Computed values

crystal; case; functional; remark; result
bare (100) face of TiN; "surface Ti atom (bonded to 5 N, and to N of the adsorbate; 0.1 Å above the adsorbate-free surface's top heavy atom) beside the adsorbed product of the step HfCp(NMe2)3 → Hf(C5H5)(NMe2)2* + NMe2*, coverage 0.86 per nm²"; r2SCAN+rVV10; "the program warned about the relaxation's electronic state; the product may have lower forms"; "length of the shortest titanium–nitrogen bond 2.10 Å; distance from Ti to its farthest bonded N neighbor 2.28 Å; distance from surface Ti to the bonded N atom of the adsorbate 2.01 Å"
germanium-doped zinc blende GaN, 18.8% of cation sites, with vacancy compensation on 6.25% of cation sites; stress-free, one quasi-random Ga36Ge9N48 cell; r2SCAN+rVV10; -; "Bader charge of Ga (average) 1.66 e; Bader charge of Ge (average) 2.07 e; Bader charge of N (average) -1.63 e"
1,3-dimethylimidazol-2-ylidene adsorbed on amorphous SiO2 with 2.1 OSiMe3 and 2.1 OH per nm²; coverage 0.69 per nm², reacted: C5H9N2 (with H from the surface, unbound); HSE06-D3//r2SCAN+rVV10; "not checked against measurements; one small patch, and a learned potential made the glass; the surface is metastable, as it has a lower form; other products may be lower"; reactive adsorption energy from the gas (negative if exothermic) -1.60 eV
gas-phase dissociative electron attachment e⁻ + WO2(OMe)2 → WO2(OMe)⁻ + OCH3; -; PBE0-D3(BJ)//ωB97X-D3(BJ); not checked against measurements; Eth (thermochemical, 0 K) 2.56 eV
amorphous oxide of In and Ga in the atomic ratio 1:5; "Ga atom (bonded to 5 O; 2.76 Å from the defect) at interstitial H (charge -1; as a hydroxyl; nearest metals Ga at 2.5 Å, In at 2.5 Å, Ga at 2.5 Å, Ga at 2.8 Å and In at 2.9 Å)"; HSE06 on r2SCAN geometries; "such values missed their lab check; a learned potential made the glass; metals trap two of the electrons, and in HSE06 such forms are almost never as stable as charge +1"; ⁷¹Ga NMR quadrupolar coupling parameter C_Q 22.6 MHz
Ni segregated at the Σ9 (221)[1-10] symmetric tilt grain boundary in fcc Ag; one solute atom per 0.76 nm²; r²SCAN; not checked against measurements; E(solute at its most stable site on either fracture surface) − E(solute on a substitutional site in bulk Ag) 0.01 eV
CsCl-type RuAl(110) with 12.7 Cl/nm² at its interface with another CsCl-type RuAl(110); listed from the bottom up, close-packed rows parallel; GGA-PBEsol; "the same calculation in r2SCAN missed its lab check; an idealized interface; a small or negative work is unsure"; smallest work of separation among the possible fracture planes 0.02 J/m2
the gas-phase dissociative electron attachment e⁻ + TaCl3(NMe2) → TaCl3 + NMe2⁻; -; B2GP-PLYP-D3(BJ)//ωB97X-D3(BJ); "not checked against measurements; a ground state's spin is unsure"; Eth (thermochemical, 0 K) 3.49 eV